Calculated properties

the reaction cyclo[CH2CH2CH2CH2CHCH]* → cyclo[CH2CH2CH2CHCHCH]* + H* on Ru(10-15) was studied in optB88-vdW//rev-vdW-DF2 (remark: not checked against measurements), where its ΔE_r (each adsorbed species calculated separately) equals -0.63 eV.